Computed values

crystal	case	functional	remark	average Bader charge per cation in cation layer 1 from each surface, both sides averaged [e]	average Bader charge per cation in cation layer 2 from each surface, both sides averaged [e]	average Bader charge per cation in cation layer 3 from each surface, both sides averaged [e]	average Bader charge per cation in cation layer 4 from each surface, both sides averaged [e]
free-standing (001) slab of monoclinic (P21/c) HfO2 with 8 cation layers	with 2 H2O taken up on each face per 26 Å² cell	r2SCAN+rVV10	not checked against measurements	2.65	2.65	2.65	2.65